With MS-B86bl, we obtain for greenockite (CdS) (under +1.5% shear between [0001] and [11-20]) an E_strained − E_unstrained of 0.266 meV/atom and a shear stress τ of 0.225 GPa.